Simulation summary

r2SCAN+rVV10 run on Hg3Sb2O2F12 [R-3m] finished: magnetization M = 0.0 μ_B/atom
r2SCAN run on LaNiN3 [C2/m] finished: volume per atom = 16 A^3/atom
r2SCAN run on TiMo2Al5Si [C2] finished: enthalpy of formation = -0.3 eV per atom
r2SCAN run on PrPd2Ga2 [P4/nmm] finished: enthalpy of formation = -0.9 eV per atom
r2SCAN run on CsCl-type LiPd [Pm-3m] finished: compression modulus = 82 GPa
r2SCAN run on Pd3Cu2 [R-3m] finished: enthalpy of formation = -0.1 eV per atom
HSE06, as a correction to r2SCAN+rVV10 run on WMoSe3S(0001) [P-3m1] (remark: about 0.8 eV less on a face of like energy) finished: HSE06 ionisation potential (IP) for the lowest-energy facet = 5.58 eV, EA (HSE06) = 4.60 eV
r2SCAN run on IrTa7Nb7ReO40(001) [Cm] finished: γ_surf = 0.7 J/m²
r2SCAN run on L10 iron platinum, Va_Fe[0] center finished: total magnetic moment difference (cell with one vacancy minus perfect cell) = -1.93 μB
HSE06 run on NaLi2In3Rh4F24 [R-3] finished: calculated lowest direct bandgap = 3.44 eV
r2SCAN+rVV10 run on Cd2ZnBeS4 [I-4], (110) surface finished: γ_surf = 0.7 J/m²
r2SCAN run on LaPd2Ge2 [I4/mmm] finished: volume per atom = 19 A^3/atom
HSE06 run on Be4TeSe3 [Pmn21], carriers: holes finished: smallest eigenvalue of the HSE06 hole effective mass tensor = 0.34 m_0, HSE06-calculated hole mass m_h along the highest-mass direction = 1.10 m_0, assured valence-band density of states effective mass at the HSE06 level = 0.51 m_0, hole Fermi surface complexity factor (HSE06) = 1.0, assured HSE06 complexity factor for holes = 1.0, smallest HSE06 direct gap between the top two valence bands near the band edge = 0.12 eV
r2SCAN+rVV10 run on Hg2InBi5 [Cm] finished: compression modulus = 38 GPa
r2SCAN run on phenacite (beryllium silicate) finished: enthalpy of formation = -3.0 eV per atom [measured: formation enthalpy -512.5 kcal/mol (phenacite, 298 K)]
r2SCAN+rVV10 run on In3Se4 [R-3m], Va_In[0] center finished: total magnetic moment difference (cell with one vacancy minus perfect cell) = 0.00 μB
r2SCAN run on YThRu2 [Amm2] (remark: the magnetic order is undecided) finished: magnetization M = 0.1 μ_B/atom
r2SCAN+rVV10 run on Ga10Se13 [R3] finished: decomposition energy (negative if stable) = 24 meV atom⁻¹
r2SCAN run on Fe4GaSb [P3m1] finished: ρ_calc = 8.46 g/cc, cohesive energy = 3.87 eV per atom, Fermi-level density of states = 0.797 per eV per atom
r2SCAN run on Y4Ir3TaO14(10-11) [R-3m] finished: γ_surf = 1.5 J/m²
r2SCAN run on BeGe20Si10N40 [Pm] finished: shear elastic modulus = 104 GPa, Young's modulus = 267 GPa
HSE06 run on SiAs2O5 [Cmc21] finished: calculated lowest direct bandgap = 5.84 eV, calculated band-gap energy (incl. SOC) = 5.61 eV
r2SCAN run on MgAg7BeIn23As16Se16 [P1] finished: enthalpy of formation = -0.5 eV per atom
r2SCAN+rVV10 run on GaAlS2 [R3m] finished: volume per atom = 22 A^3/atom
PBEsol run on TiTaB3(111) [Cmcm] finished: γ_surf = 3.6 J/m²
r2SCAN run on Hf3Ti3C4Bi2 [P3m1] finished: compression modulus = 152 GPa
r2SCAN run on AgMg15O16 [I4/mmm], face: (1 0 0) finished: OER overpotential = 0.94 V, free energy change from *OH to *O = 1.93 eV, free energy of adsorption ΔG_ads of OH = 2.17 eV
r2SCAN run on Co5Ru3Al2 [P4/mmm] finished: magnetization M = 0.0 μ_B/atom
HSE06 run on BeGaBr3 [P21/c] finished: calculated E_g = 4.1 eV
r2SCAN run on Fe2Pt(101) [I4/mmm] finished: work function Φ = 4.3 eV
r2SCAN run on MgAg3 [I4/mmm] finished: ρ_calc = 8.28 g/cc, decomposition energy (negative if stable) = -5 meV atom⁻¹, cohesive energy = 2.71 eV per atom, Fermi-level density of states = 0.27 per eV per atom
r2SCAN+rVV10 run on RbScI3 [P63/mmc] finished: maximum on-site magnetic moment = 0.41 μB, volume magnetization μ_0M = 0.00 T, lowest energy among non-FM spin configurations, referenced to FM = -17 meV per magnetic atom